Calculated properties

| formula | space group | system | functional | remark | result |
|---|---|---|---|---|---|
| reaction Hdmpd* → dmpd* + H* on Ru(0001) | - | Hdmpd: 2,4-dimethyl-1,3-pentadiene, dmpd: 2,4-dimethylpentadienyl | rev-vdW-DF2 | not checked against measurements | reaction energy for separately adsorbed reactants and products -0.56 eV |
| the gas-phase ligand exchange NiCl2 + Si2H6 → NiHCl + SiH3SiH2Cl | - | - | PBE0-D3(BJ)//ωB97X-D3(BJ) | not checked against measurements | H(products) − H(reactants) at 298 K 59.9 kJ/mol |
| YAl3N4 | #8 | Si_{N} defect, atomically ordered alloy, substitution at the 2a Wyckoff site, 4 neighbouring Al atoms, average site–Al distance 2.02 Å | DFT-HSE06 | a lower state may be missing; not checked against measurements | ZPL energy for hole capture by the -1 charge state 2.01 eV; E_rel (h⁺ capture at q = -1) 0.58 eV; average phonon energy for hole capture in charge state -1 68 meV; Huang–Rhys factor S (lower bound, hole capture, q = -1) 8.6; classical hole capture barrier (q = -1) 0.87 eV; free-to-bound emission peak (radiative hole capture, initial q = -1) 1.43 eV |
| GaP | - | Mo_{i} defect, under the most favourable growth conditions for the dopant, Δμ_Mo = -0.47 eV relative to the elemental phase | r²SCAN with HSE06 band edges | a lower state may be missing; an unsure finite-size correction; not checked against measurements | formation energy at the VBM for charge state +4 3.68 eV; formation energy at the VBM for charge state +3 3.21 eV |
| monoclinic HfO2 | - | Ir_{i} defect, total magnetization (μB): 0 for q = +3, 1 for q = +2 | HISS + one-dimensional multiphonon theory with HSE06 coupling | a lower electronic state was found; an unsure charge correction; the host also self-traps holes; the repulsion is overstated; such values missed their lab check badly, and real capture can be far faster | hole capture cross section by direct multiphonon emission at 300 K for the defect in charge state +2 8.3e-20 cm² |
| Ni2Si | Pnma | H trapped at a vacancy of Ni, the lowest of the inequivalent Ni sites, H next to 2 Ni and 1 Si, including the vacancy's formation, H taken from H2 gas, removed Ni referred to the pure element | RPBE on rescaled r²SCAN geometries | not checked against measurements | heat of solution without zero-point correction 1.90 eV; impurity solution energy after r2SCAN zero-point correction 1.94 eV |
| reaction MoH2Cp2(g) + 6 O3(g) → Mo(s) + 8 CO2(g) + 2 CO(g) + 6 H2(g) | - | - | ωB97M-V with measured sublimation enthalpies | this method missed its lab check | ΔHr at 298 K -48.39 eV |
| clean TiN(100) | - | C atom (in C3H7Cl2Si; bonded to 2 H and 2 C) of reacted Si(nPr)Cl3 (split into C3H7Cl2Si (on Ti) and Cl (on Ti)), adsorption density 0.86 nm⁻² | r²SCAN ΔSCF on r²SCAN+rVV10 geometries | not checked against measurements; other products may be lower | initial-state part of the C 1s shift (relative to C bonded to 2 H and 2 C in gaseous Si(nPr)Cl3, after adding the adsorbate-free surface's work function) -1.21 eV |
| chd adsorbed on Si-terminated tetragonal WSi2(112) | - | chd: 1,3-cyclohexadiene | rev-vdW-DF2 | - | nearest surface Si distance from adsorbate C 1.98 Å; longest C-C bond length in the adsorbate 1.55 Å |
| Sc-doped monoclinic Hf0.5Zr0.5O2 (P21/c) with Sc on 6.25% of cation sites and charge-compensating vacancies on 1.56% of O sites | - | 0 GPa, Hf15Zr15Sc2O63 quasirandom supercell, single configuration | r²SCAN+rVV10 | not checked against measurements | isotropic aggregate bulk modulus, (KV + KR)/2 191 GPa; G_VRH 96 GPa |
| InP | - | B_{In} defect | r²SCAN+rVV10 | - | Bader charge of the B atom in charge state 0 0.52 e |
| β-Ga2O3 | #12 | C_{O}–F_{O} pair, charge 0, spin 1/2, on the O site with 3 Ga at a mean 1.91 Å and the O site with 3 Ga at a mean 1.87 Å, about C1 symmetry, nucleus: Ga with 1 C at 1.88 Å and 3 O at 1.92 to 1.99 Å, 1.88 Å from the atom with the most spin | DFT-HSE06 | this charge is never the stable one | ⁶⁹Ga quadrupolar coupling constant CQ -73.4 MHz; EFG asymmetry (Vxx − Vyy)/Vzz 0.30; integrated spin magnetization in the atom's Voronoi volume 0.009 electrons; PAW-sphere s spin population of the atom -0.013 electrons; p-orbital spin population in the atom's PAW sphere 0.001 electrons; Nd↑ − Nd↓ in the atom's PAW sphere 0.012 electrons |
| gas-phase dissociative electron attachment e⁻ + AlH2(OtBu) → AlH(OtBu) + H⁻ | - | - | CCSD(T)//ωB97X-D3(BJ) | not checked against measurements | minimum energy thermochemically required for the reaction at 0 K 2.87 eV |
| Ti(CH3)CpCl2 adsorbed on Al-terminated Al3Ti(110) | - | - | rev-vdW-DF2 | - | shortest adsorbate-surface Ti-Ti bond length 2.68 Å; nearest surface Al distance from adsorbate Ti 2.76 Å; nearest surface Al distance from adsorbate C 2.15 Å; nearest surface Al distance from adsorbate Cl 2.38 Å; longest Ti-C bond length in the adsorbate 2.60 Å; longest C-C bond length in the adsorbate 1.47 Å |
| gas-phase dissociative ionization e⁻ + GaMe2(iBu) → GaMe(iBu) + CH3⁺ + 2 e⁻ | - | - | ωB97M-V//ωB97X-D3(BJ) | not checked against measurements | minimum energy thermochemically required for the reaction at 0 K 12.97 eV |
| gas-phase reaction Al(CH3CH(CH2)CH3)2(N(CH3)2) → Al(CH3CH(CH2)CH3)(N(CH3)2)(CH3) + CH3CHCH2 | - | - | ωB97M(2)//PBE0-D3(BJ) | not checked against measurements | 298 K enthalpy of reaction 80.8 kJ/mol |